1. ScGa7N8 (Cm), substitutional Eu impurity at the Sc site: r2SCAN with HSE06 band edges transition level ε(+1/0) measured from the VBM 0.56 eV, transition level ε(+1/0) measured down from the CBM 2.82 eV, transition level ε(0/−1) measured from the VBM 2.87 eV, transition level ε(0/−1) measured down from the CBM 0.52 eV
2. KLi4NbO5 (P-1), native O interstitial, at the defect's most favorable μ limit: r2SCAN with HSE06 band edges E_form (EF at midgap) 1.84 eV
3. β-Ca2SiO4 (P21/c), interstitial O, in the growth that favours it most: r2SCAN with HSE06 band edges (remark: further charges may be stable) E_form (EF at midgap) 1.98 eV
4. scandium niobate (ScNbO4) (C2/m), migration of the O vacancy, ion charge: -2, path: the easiest that leads in all three directions: r2SCAN on a learned potential's paths migration barrier Em for 3D percolation 2.66 eV